DFT results

| Formula | Symmetry | System | Method | Remark | net spin magnetic moment per cell [Bohr magnetons] | Maximum spin magnetic moment on a single atom [Bohr magnetons] |
|---|---|---|---|---|---|---|
| germanium diselenide (GeSe$_{2}$) | I$\bar{4}$2d | bismuth dopant on a germanium site, 1 in every 16 substituted | r2SCAN+D3(BJ) | - | 1 | 0.137 |
| PbFCl-type calcium hydride chloride | P4/nmm | neutral missing hydrogen atom, 48-atom simulation cell | r2SCAN+D4 | - | 1 | 0.050 |
| Bi$_{2}$Ge$_{3}$O$_{9}$ | P6$_{3}$/m | zinc dopant on a bismuth site, 1 in every 4 substituted | r2SCAN | doubtful: the moment doesn't fit the electron count, so bands are partly filled on this k-mesh | 0.824 | 0.108 |
| ordered In$_{0.875}$Ga$_{0.125}$P$_{0.5}$As$_{0.5}$ | Pmm2 | neutral phosphorus self-interstitial, 32-atom simulation cell | PBEsol | doubtful | 0.500 | 0.099 |
| SrMg$_{2}$H$_{6}$ | P4/mmm | neutral missing magnesium atom, 72-atom simulation cell | r2SCAN | doubtful: the moment doesn't fit the electron count, so bands are partly filled on this k-mesh | 0.963 | 0.702 |
| monoclinic tungsten trioxide | P2$_{1}$/c | arsenic dopant on a tungsten site (site 2 of 2), 1 in every 8 substituted | r2SCAN | doubtful | 0.333 | 0.041 |
| plutonium sesquioxide (Pu$_{2}$O$_{3}$) | P$\bar{3}$m1 | neutral hydrogen interstitial defect, 30-atom simulation cell | PBEsol | - | 59 | 4.141 |
| orthorhombic magnesium silicon nitride | - | molybdenum dopant on a magnesium site, 1 in every 8 substituted | mTASK | - | 2.002 | 1.627 |